Simulation summary

At the r2SCAN level, O-site C with added H close to the a-SiO2/a-InGaZnO4 interface (distance from interface 1 into the amorphous InGaZnO4: 1.7 Å) (remark: one site in one model; a metastable level in HSE06; the passivant doesn't stay bonded at the defect; includes a wider rearrangement of the stack; an unsure charge correction; the same calculation in HSE06 missed its lab check) shows a transition level above valence band of amorphous InGaZnO4 (+4/+3) of 0.77 eV. At the HISS level, an O vacancy with 2 of its neighboring O swapped for 2 N, near the a-Al2O3/a-InGaZnO4 interface (distance from interface 1 into the amorphous InGaZnO4: 2.4 Å) (remark: one site in one model; involves a charge at which two N have bonded as N2 or its anion; a nearby site is lower; a lower state of another sort isn't counted; the defect moves or rebonds away from this site; includes a wider rearrangement of the stack; the same calculation in HSE06 missed its lab check) shows a transition level above valence band of amorphous InGaZnO4 (+5/+4) of 2.24 eV. According to r2SCAN, interstitial O near the interface of amorphous HfO2 on amorphous InGaZnO4 (0.8 Å into the amorphous InGaZnO4 from interface 2, bonded to 1 Hf + 1 In + 1 O at charge +1, bonded to 1 Ga + 2 Hf at charge -2) (remark: one site in one model; one charge is only metastable; includes a wider rearrangement of the stack; the defect moves or rebonds away from this site; its depth differs with its charge; the same calculation in HSE06 missed its lab check) has a transition level above valence band of amorphous InGaZnO4 (0/-1) of 2.55 eV.